Q: What does r2SCAN+rVV10 give for a single tungsten atom on the (111) face of copper?
A: The nearest-neighbor Cu distance at the lowest-energy site is 2.46 Å, the adatom height at the lowest-energy site, relative to the outermost atom of the clean surface is 1.95 Å, the QTAIM (Bader) charge at the minimum-energy site is 0.27 e and the abs(ms) of the adatom from Hirshfeld partitioning, lowest-energy adsorption site is 3.77 μB.